At the optB88-vdW level, a substitutional N impurity at the S site in Pb2SSe (P4mm) (sublattice concentration 1/8) (remark: doubtful: it includes the strain energy of another functional's geometry) shows a substitution energy of 3.43 eV.

At the DFT-HSE06 level, a substitutional Pd impurity at the Pt site (site 2 of 3) in Ti4CoPt3Si4 (Pm) (sublattice concentration 1/6) shows a density of states within about 0.4 eV of the Fermi level of 0.346 states/eV per atom.

According to DFT-HSE06, a substitutional Zn impurity at the Cd site in a sheet of cadmium diiodide (sublattice concentration 1/16) has an electron affinity of 3.57 eV.

According to r2SCAN+SOC, a substitutional Rh impurity at the Ir site (13-fold site) in Ir3Si (I4/mcm) (sublattice concentration 1/24) (remark: doubtful: it includes the strain energy of another functional's geometry) has a substitution energy of -0.19 eV.

At the DFT-PBEsol level, the (110) surface of ScFeAl2 (P4/mmm) (6.2 Å film) shows a work function of 3.90 eV.

According to DFT-r2SCAN, Sc4Cu3AgO8 (Imm2) has a formation energy of -2.59 eV per atom.

Measurements on undoped TiO2 (anatase, I41/amd) find a band gap of 3.2 eV (bulk). According to mBJ, a substitutional Au impurity at the Ti site in anatase titanium(IV) oxide (sublattice concentration 1/10) has a calculated widest gap near the Fermi level of 1.040 eV and a calculated gap between filled and empty levels of 1.023 eV.

According to MS-B86bl, a substitutional Re impurity at the Cu site in beta-CuCNS (P6_3mc) (sublattice concentration 1/8) (remark: doubtful: it includes the strain energy of another functional's geometry) has a substitution energy of 4.58 eV.

According to DFT-PBEsol, MgIn4GaO8 (R3m) has a volume of 12.9 Å³ per atom.

At the DFT-r2SCAN level, BaSrMn2O5 (P4/mmm) (remark: not the ground state) shows a density of states within about 0.4 eV of the Fermi level of 0.181 states/eV per atom, a spin polarisation near the Fermi level of 98.83 % and a largest spin moment on one atom of 3.466 μB.

At the DFT-PBEsol level, the (11-20) surface of CuSiAsS (R3m) (7.5 Å film) shows an electron affinity of 4.78 eV.

According to DFT-HSE06, the (010) surface of NbRhNi (Amm2) (5.4 Å film) (remark: doubtful: the cell's symmetry or starting geometry may have kept it from a lower structure) has a work function of 4.43 eV.

According to DFT-PBEsol, the (11-20) face of EuPdP (P6_3/mmc) (8.2-Å-thick slab) has a mean distance to the nearest neighbour of 2.552 Å, a distance between the film's outermost nuclei of 6.186 Å and a shortest distance between two atoms of 2.329 Å.

According to vdW-DF2, a two-dimensional crystal of Zr2Sn2S7Se (Pm) (1L) (remark: doubtful: it includes the strain energy of another functional's geometry) has a formation energy of -0.89 eV per atom.

At the TM level, V2ReMoS8 (Pmm2) shows a density of states within about 0.4 eV of the Fermi level of 0.300 states/eV per atom.

At the DFT-PBEsol level, Hf8Co4Cu3Rh (I4/mmm) shows a volume of 15.7 Å³ per atom.